First-principles data

crystal  space group  case  functional  remark  result
RaBaSrSe3  C2/m  -  HSE06  -  formation energy -2.21 eV per atom
L10 iron platinum  P4/mmm  on the lattice of RuPt  HSE06  -  calculated energy band gap 0.00 eV
Sc2ZrIn  Pmmm  -  MS-B86bl  -  average volume per atom 23.4 Å^3/atom
WC-type molybdenum monophosphide  -  +4.5% shear strain between [0001] and [11-20]  PET-MAD-S 1.6 (machine-learned potential)  -  lowest optical phonon frequency at Γ (imaginary shown as negative) 317.4 cm^-1
FrRbSeS3  Cm  -  HSE06  doubtful: it includes the strain energy of another functional's geometry  excess enthalpy over a mechanical mixture of C2/m FrRbSe4 and C2/m FrRbS4 12.05 meV atom⁻¹
TiSiSb  P4/nmm  -  mBEEF  -  mean density of states in a window of roughly ±0.2 eV centred on EF 0.433 states/eV per atom
Cs4RbCuO2Te  P4/mmm  +2.25% shear strain between [110] and [001]  evGW0@r²SCAN  -  calculated energy band gap 1.95 eV
CaRhZn  Imma  -  r²SCAN  -  formation energy -0.51 eV per atom